Simulation summary

[HSE06 on r²SCAN geometries] non-crystalline In2O3, O atom (bonded to 3 In; 2.65 Å from the defect) at an O vacancy with one H 3.8 Å away (charge -1; as H on metal; the missing O was bonded to 3 In; the metals nearest to the vacant site are In at 1.8 Å, In at 1.9 Å, In at 2.2 Å, In at 3.5 Å and In at 3.5 Å) (remark: such values missed their lab check; a learned potential made the glass; it may ionize in a larger cell; metals trap two of the electrons, and in HSE06 such forms are almost never as stable as charge +1): quadrupole coupling C_Q of ¹⁷O = 4.03 MHz